With MACE-MPA-0 (machine-learned potential), we obtain for Ca2HgO3 [R-3m] a heat of formation of -2.27 eV atom⁻¹.

With GAM, we obtain for RbFeTe2 [C2/c] a heat of formation of -0.36 eV atom⁻¹.